{"compound": "alpha-Al2O3", "space_group": "R-3c", "system": "Pb on Al's site, charge +1, no free-carrier scattering, 1e20 defects/cm³, averaged over directions", "method": "PBEsol (partly with r2SCAN force constants) + T-matrix and Boltzmann transport", "remark": "the same calculation in r2SCAN missed its lab check on dopants that give free carriers; may not be converged in the phonon mesh", "phonon thermal conductivity at room temperature with the defect's mass mismatch but unchanged force constants [W/(m·K)]": 25.6}
{"compound": "an isolated pair of neutral Na and Rh atoms", "system": "lowest electronic state found, relative to the separate atoms", "method": "scalar-relativistic CCSD(T)", "remark": "not checked against measurements", "interatomic potential at 1.3 Å [eV]": 19.98, "interatomic potential at 1.4 Å [eV]": 12.59, "interatomic potential at 1.5 Å [eV]": 8.069, "interatomic potential at 1.6 Å [eV]": 5.349, "interatomic potential at 1.8 Å [eV]": 1.892, "interatomic potential at 2 Å [eV]": 0.190}
{"compound": "HfO₂(1̄11) (monoclinic, fluorinated surface, 18.3 F/nm²)", "system": "reaction Hf* + 4 F* + 2 Hacac(g) → Hf vacancy + HfF2(acac)2(g) + 2 HF(g) at a top Hf atom (originally bonded to already come out onto the surface, 6.3 Å from its site, and has 6 F), rebuilt surface structure, A_cell = 1.31 nm²", "method": "ωB97M-V//r2SCAN+rVV10", "remark": "r2SCAN+rVV10 missed its lab check on which materials etch; the surface has many rebuilt forms, and lower ones may exist; the surface is metastable, as it has a lower form", "overall energy of reaction per atom etched [eV]": 2.19}
{"compound": "a free-standing (10-10) film of 6 cation layers cut from wurtzite (P63mc) AlN", "system": "at -2% biaxial strain, bare", "method": "one-shot HSE06 on r2SCAN+rVV10 orbitals and geometries", "remark": "this method missed its lab check; the k-mesh can miss a band edge", "bulk-referenced ionization potential (average of the two surfaces) [eV]": 6.74}